amorphous In-Ga oxide (In:Ga = 1:5), Ga atom (bonded to 5 O; 2.70 Å from the defect) at interstitial H (charge +1; as a hydroxyl; nearest metals Ga at 2.3 Å, Ga at 2.5 Å, Ga at 2.5 Å, Ga at 2.7 Å and Ga at 3.2 Å) by DFT (r2SCAN) (remark: not checked against measurements; a learned potential made the glass; without the cell's charged background, about 0.2 eV higher per unit of positive charge; with the core hole its sign may differ) → initial-state Ga 1s binding-energy shift (relative to its element's mean in the defect-free film) 0.01 eV, initial-state Ga 1s binding-energy shift (relative to the same atom without the defect) 0.06 eV